Sc5Te2 (space group Cmcm, #63), neutral vacant tellurium site (site 1 of 2), supercell of 28 atoms
functional: DFT-r2SCAN
average outward breathing displacement of the defect's nearest neighbours: -0.100 Å
maximum host-atom displacement Δr_max: 0.600 Å

Hf2CoNi3Si4 (space group P-4m2, #115), neutral nickel on the hafnium site, supercell of 40 atoms
functional: DFT-r2SCAN
average outward breathing displacement of the defect's nearest neighbours: 0.003 Å
maximum host-atom displacement Δr_max: 0.061 Å

Pb4S3Se (space group Cmmm, #65), neutral vacant selenium site, supercell of 32 atoms
functional: DFT-r2SCAN
average outward breathing displacement of the defect's nearest neighbours: -0.114 Å
maximum host-atom displacement Δr_max: 0.129 Å

ZrPd2 (space group I4/mmm, #139), neutral palladium on the zirconium site, supercell of 27 atoms
functional: DFT-PBEsol
average outward breathing displacement of the defect's nearest neighbours: 0.018 Å
maximum host-atom displacement Δr_max: 0.339 Å

In3GaAl4N8 (space group Cm, #8), neutral vacant nitrogen site (site 8 of 8), supercell of 32 atoms
functional: DFT-r2SCAN
average outward breathing displacement of the defect's nearest neighbours: -0.010 Å
maximum host-atom displacement Δr_max: 0.371 Å

Cu2CrSe4 (space group I-42m, #121), neutral vacant copper site, supercell of 35 atoms
functional: r2SCAN+rVV10
average outward breathing displacement of the defect's nearest neighbours: -0.125 Å
maximum host-atom displacement Δr_max: 0.143 Å

Ba2YB2O6Cl (space group P21/m, #11), neutral vacant barium site (11-fold site), supercell of 48 atoms
functional: DFT-r2SCAN
average outward breathing displacement of the defect's nearest neighbours: 0.101 Å
maximum host-atom displacement Δr_max: 0.323 Å

W5Mo5Ge6 (space group P1), neutral W-on-Mo antisite (6-fold site), 32-atom cell
functional: DFT-r2SCAN
average outward breathing displacement of the defect's nearest neighbours: 0.011 Å
maximum host-atom displacement Δr_max: 0.017 Å

Ba3Au (space group Cmcm, #63), neutral vacant gold site, supercell of 24 atoms
functional: DFT-r2SCAN
average outward breathing displacement of the defect's nearest neighbours: 0.060 Å
maximum host-atom displacement Δr_max: 0.087 Å

Ba4BiP (space group P4/mmm, #123), neutral bismuth on the barium site, supercell of 24 atoms
functional: DFT-r2SCAN
average outward breathing displacement of the defect's nearest neighbours: -0.182 Å
maximum host-atom displacement Δr_max: 0.865 Å

In3Ga3PSb5 (space group Cm, #8), neutral phosphorus on the antimony site (site 4 of 5), supercell of 36 atoms
functional: DFT-r2SCAN
average outward breathing displacement of the defect's nearest neighbours: -0.203 Å
maximum host-atom displacement Δr_max: 0.225 Å

Zr2Ti3C5 (space group R-3m, #166), neutral vacant titanium site (site 2 of 2), supercell of 40 atoms
functional: DFT-r2SCAN
average outward breathing displacement of the defect's nearest neighbours: 0.079 Å
maximum host-atom displacement Δr_max: 0.084 Å

BaCaLa (space group P4/nmm), neutral La vacancy, 24-atom cell
functional: DFT-r2SCAN
average outward breathing displacement of the defect's nearest neighbours: -0.288 Å
maximum host-atom displacement Δr_max: 0.555 Å

Pb6S5Se (space group Pmmm, #47), neutral vacant sulfur site (site 1 of 3), supercell of 24 atoms
functional: DFT-r2SCAN
average outward breathing displacement of the defect's nearest neighbours: -0.068 Å
maximum host-atom displacement Δr_max: 0.096 Å

CsMgAgSe2 (space group C2/m, #12), neutral vacant selenium site, supercell of 30 atoms
functional: DFT-r2SCAN
average outward breathing displacement of the defect's nearest neighbours: -0.258 Å
maximum host-atom displacement Δr_max: 0.734 Å

ScHf5N6 (space group C2/m, #12), neutral vacant hafnium site (site 1 of 3), supercell of 36 atoms
functional: DFT-r2SCAN
average outward breathing displacement of the defect's nearest neighbours: 0.095 Å
maximum host-atom displacement Δr_max: 0.121 Å